Simulation summary

DFT (r2SCAN) run on Co replacing Al at the coincidence interface of RhAl(110) with O-terminated α-quartz SiO2(0001), substituting on the most open Al site, one solute atom per 1.25 nm², matched at 10:6 surface cells, rotated by 0°, SiO2 strained by 0.9% and -1.1% (remark: not checked against measurements; an idealized interface, with no sites tried inside the SiO2; the partner has distorted) finished: segregation energy from a substitutional site in bulk RhAl (negative if bound) = 0.72 eV